Simulation summary

Formula & Space group & System & Functional & Result \\
\hline
CdHg$_4$Se$_3$STe & C222$_1$ & +2% biaxial strain in (010), no Poisson relaxation & PET-MAD-S 1.6 (machine-learned potential) & energy difference ΔE with respect to the unstrained lattice 6.907 meV atom⁻¹; mean in-plane stress (negative in compression) 1.772 GPa \\
AuAg$_2$Sn$_2$ & Pmma & with the lattice vectors of AuCo$_2$Sn$_2$ & SCAN & DOS near E$_F$ (about ±0.2 eV) 0.308 states/eV per atom \\
Au6In2Bi & C2/m & - & r²SCAN+SOC & mean atomic volume 20.2 Å^3/atom \\
B2 CoGa & - & 5 GPa & r²SCAN+SOC & calculated energy gap 0.00 eV \\